First-principles data

rhombohedral Ge4Te3Se (space group R3m, No. 160) / Boltzmann equation in r2SCAN+rVV10 / ratio of maximum to minimum directional lattice thermal conductivity at 300 K from the Boltzmann transport equation with the r2SCAN functional: 1.28 / κ_lat along the lowest-conductivity axis (T = 300 K, BTE, r²SCAN): 1.97 W/mK / mean relative phonon linewidth at 300 K (dispersion-corrected r2SCAN): 2.0 % / Tr(κ_L)/3 at 300 K from DFT (r2SCAN) and the Boltzmann transport equation: 2.34 W/mK
tetragonal Th3IrTe2 (space group P4/mmm, No. 123) / r2SCAN+rVV10 / E_form: -0.98 eV/atom